{"compound": "H/Si(001)-(2×1)", "system": "band of the Si-H stretch of SiH bonded to three Si (one mode per cell) at the reacting site after the step BH3(g) + H* → BH2* + H2(g) (at a surface Ge atom next to Si), 2.4 nm² supercell", "method": "rev-vdW-DF2", "remark": "the product may have lower forms", "vibrational frequency in the harmonic approximation [cm-1]": 2110}
{"compound": "an isolated pair of neutral Cr and Ga atoms", "system": "lowest electronic state found", "method": "scalar-relativistic r2SCAN", "energy of the highest occupied orbital at an internuclear distance of 0.6 Å [eV]": -3.91, "energy of the highest occupied orbital at an internuclear distance of 0.7 Å [eV]": -3.86, "energy of the highest occupied orbital at an internuclear distance of 0.8 Å [eV]": -3.82, "energy of the highest occupied orbital at an internuclear distance of 0.9 Å [eV]": -3.84, "energy of the highest occupied orbital at an internuclear distance of 1 Å [eV]": -4.14, "energy of the highest occupied orbital at an internuclear distance of 1.1 Å [eV]": -3.39}
{"compound": "bare Co(0001)", "system": "reaction MoOCl4 → MoOCl3* + Cl* (dissociative adsorption), 0.84 nm² cell", "method": "RPBE//r2SCAN+rVV10", "remark": "r2SCAN+rVV10 missed its lab check on barriers; a lower path may exist", "surface reaction barrier from the adsorbed reactant, E_act [eV]": -0.03, "ΔE‡ measured from the infinitely separated reactants [eV]": -1.34, "reverse barrier [eV]": 0.30, "overall barrier height, largest energy difference between any state and a later, higher one [eV]": 0.00}
{"compound": "the gas-phase dissociation CF2CFCF2 → CF2CFCF + F", "system": "parent molecule: pentafluoroallyl radical", "method": "r2SCAN-D4//ωB97X-D3(BJ)", "remark": "not checked against measurements", "0 K bond dissociation energy [eV]": 4.64}